LAK run on WMoO5 in I4mm (remark: doubtful: it includes the strain energy of another functional's geometry) finished: ΔHf = -2.06 eV/atom
MACE-MPA-0+D3(BJ) (machine-learned potential) run on LaScTa2O8 in C2 finished: ΔHf = -3.37 eV/atom